{"compound": "amorphous In-Zn oxide (In:Zn = 1:5)", "system": "O atom (of a hydroxyl; neighbours Zn at 1.99 Å (which has 4 O), Zn at 2.04 Å (4 O), Zn at 2.07 Å (5 O); H at 0.999 Å; 1.0 Å from the defect) at interstitial H (charge +1; as a hydroxyl; nearest metals Zn at 2.3 Å, Zn at 2.4 Å, Zn at 2.6 Å, Zn at 2.7 Å and Zn at 2.8 Å)", "method": "r2SCAN with half a core hole", "remark": "such values missed their lab check; a learned potential made the glass; includes a lasting rearrangement of the glass", "chemical shift of the O K absorption edge onset vs. the same atom with the defect absent [eV]": 1.61, "O K-edge XAS centroid shift vs. the same atom in the defect-free structure [eV]": 1.55}